Simulation summary

| Formula | Space group | System | Method | Remark | Heat of formation [eV atom⁻¹] |
|---|---|---|---|---|---|
| Sc2Fe9Ga | No. 123 | - | DFT-HSE06 | doubtful: it includes the strain energy of another functional's geometry | 0.11 |
| IrCo2NiGe4 | No. 6 | - | MACE-MPA-0 (machine-learned potential) | - | -0.27 |
| MoInOF2 | No. 123 | - | DFT-r2SCAN | - | -1.69 |
| calcium ruthenium trioxide | No. 194 | - | SevenNet-l3i5 (machine-learned potential) | - | -1.67 |
| In2Al3N3P2 | No. 160 | - | MS0 | - | -0.42 |
| Nb2Ir2GaBi | No. 122 | - | vdW-DF2 | - | -0.34 |
| SrGeZnSb2 | No. 36 | - | DFT-PBEsol | - | -0.37 |
| ordered BaCaHgAs0.5P0.5Bi | No. 8 | - | MACE-MPA-0+D3(BJ) (machine-learned potential) | - | -0.81 |
| C10H10Cl6IN2P | No. 12 | - | DFT (LDA) | doubtful: it includes the strain energy of another functional's geometry | -0.30 |
| Mg3Au4Al | I4/mmm | - | DFT-PBEsol | - | -0.56 |
| LaCoSn | No. 129 | - | DFT-r2SCAN | doubtful | -0.52 |
| NaRhS2 | R3m | - | DFT-r2SCAN | - | -0.94 |
| Zn2CrS4 | Ama2 | - | PET-OMat-S (machine-learned potential) | doubtful: it includes the strain energy of another functional's geometry | -0.41 |
| W2MoSiC4 | No. 156 | P3m1-ordered, unlike-pair fraction 10% | DFT-r2SCAN | - | 0.29 |
| Fe2WCSn | No. 123 | - | LAK | doubtful: it includes the strain energy of another functional's geometry | 0.41 |
| ordered TiSi0.5Ge1.5 | No. 5 | - | DFT (LDA) | doubtful: it includes the strain energy of another functional's geometry | -0.54 |
| SnGeO3 | No. 11 | - | rev-vdW-DF2 | doubtful: it relaxed to a cell whose proportions differ from the given one's by over 8% | -1.56 |
| TlFeCl6 | R-3 | - | DFT-r2SCAN | - | -0.89 |
| MoPdSi | No. 62 | - | AM05 | doubtful: it includes the strain energy of another functional's geometry | -0.47 |
| Mg3La4Sn | No. 166 | - | DFT-PBEsol | - | -0.29 |
| PtCuGaAl | F-43m | - | DFT-PBEsol | - | -0.48 |
| Ta3V4 | No. 139 | - | mBEEF | doubtful: it includes the strain energy of another functional's geometry | 0.02 |
| NiAuPd3In | No. 187 | - | optPBE-vdW | - | -0.15 |
| LiTaTe2 | No. 194 | - | WC | - | -0.54 |